Task: estimate the DFT-LDA result for rock salt Al0.75Sc0.25N with Si on 8.33% of the cation sites and C on 8.33% of the anion sites (stress-free, one quasi-random Al32Sc12Si4C4N44 cell) (remark: not checked against measurements).
Answer: lattice constant a 4.147 Å